crystal; symmetry; case; functional; remark; result
V2W2S7Se; #8; neutral point defect Va_V (site 1 of 2), periodic cell with 24 atoms; HSE12s; doubtful: the cell, or its vacuum, may be too small for this result; "total spin moment m_s of the cell 1.02 μ_B; largest on-site spin moment 1.324 μ_B"
Ir4Sb4SeS3; R3; -; revM11; -; calculated band gap E_g 6.97 eV
Zn2AlNO2; Cmc21; (100) surface, 14.2 Å film; N12-SX; -; calculated band gap E_g 3.58 eV
TiRuAl5; P4/mmm; neutral Ru-on-Al antisite (11-fold site), 28-atom cell, from the pure elements; DFT-PBEsol; -; ΔE_f 0.75 eV
Ta2Hf2C3N; #47; -; DFT-PBEsol; -; density of states N(E) averaged over approximately E_F ± 0.4 eV 0.236 states/eV per atom
(10-10)-oriented Y3Sb2S surface; #164; 14.4 Å thick film; DFT-PBEsol; -; work function φ 3.44 eV
SnVGe; #153; -; PET-OMat-S (machine-learned potential); -; mean atomic volume 17.3 Å³ per atom
ScSbSe2Te; -; neutral Se vacancy (next to 2 Sb and 1 Sc) in a sheet, 30-atom cell; DFT (r2SCAN); -; "thickness between the outermost atoms 6.954 Å; mean outward relaxation of the nearest neighbours around the defect -0.019 Å; maximum host-atom displacement 0.289 Å"
CuRh2Hf; #123; neutral point defect Hf_Cu, vs. pure elements, 32 atoms/cell; DFT-PBEsol; -; ΔE_f -1.00 eV
HgP2; #8; -; DFT-PBEsol; doubtful: it relaxed to a cell whose proportions differ from the given one's by over 8%; CBM effective mass 0.09 m0
ZrNb2VN4; Imm2; (100) surface, 7.4 Å film; BLYP; doubtful: it includes the strain energy of another functional's geometry; γ_surf 2.08 J/m2
CsCl-type RuV; -; point defect Pb_Ru, 1-in-16 replacement; optB88-vdW; doubtful: it includes the strain energy of another functional's geometry; ΔE_sub 3.36 eV